First-principles data

α-CaF₂, -1.5% biaxial strain parallel to (001), zero out-of-plane strain / PBE / hole mass (harmonic mean over directions) 1.969 m_e / energy relative to the unstrained cell 3.993 meV/atom / mean in-plane stress, positive in tension -3.112 GPa
ordered Mg₀.₅Zn₀.₅O in No. 123, sheared by +1.5% between the [001] and [100] axes / PBE (remark: doubtful) / hole mass (harmonic mean over directions) 0.724 m_e
GaAlSb2 in I-42d / LDA / hole mass (harmonic mean over directions) 0.087 m_e
TiSiC2 in R3m / PBE / hole mass (harmonic mean over directions) 1.421 m_e
NaN₃ in No. 166, uniaxially strained by +3% along [0001] / r2SCAN / hole mass (harmonic mean over directions) 2.166 m_e / energy relative to the unstrained cell 3.748 meV/atom / uniaxial stress, positive in tension 2.848 GPa
ZnTe, +0.5% biaxial strain parallel to (001) / WC / hole mass (harmonic mean over directions) 0.176 m_e; vs observed: unstrained ZnTe (zincblende, F-43m): hole mass = 0.6 m_e
ZrLi₂N₂ in No. 164, +1.6% biaxial strain parallel to (0001), zero out-of-plane strain / LDA / hole mass (harmonic mean over directions) 0.491 m_e / energy relative to the unstrained cell 6.308 meV/atom / mean in-plane stress, positive in tension 6.885 GPa
Li₂SiN₂ in No. 139 / PBEsol / hole mass (harmonic mean over directions) 1.292 m_e / elastic constant C11 62.73 GPa / elastic constant C12 23.09 GPa / elastic constant C13 38.73 GPa / elastic constant C33 151.1 GPa
rock-salt SrO in No. 225, -0.5% biaxial strain parallel to (111) / PBEsol+D3(BJ) (remark: doubtful) / hole mass (harmonic mean over directions) 0.808 m_e
BAl2As2Sb in I-4m2 / r2SCAN (remark: doubtful) / hole mass (harmonic mean over directions) 0.339 m_e
AlN, +1% biaxial strain parallel to (0001) / r2SCAN+rVV10 / hole mass (harmonic mean over directions) 0.671 m_e / energy relative to the unstrained cell 3.031 meV/atom / mean in-plane stress, positive in tension 4.754 GPa
layered CoLiO₂ in No. 166, -2% biaxial strain parallel to (101̄0) / PBEsol (remark: doubtful) / hole mass (harmonic mean over directions) 3.714 m_e / mean in-plane stress, positive in tension -7.077 GPa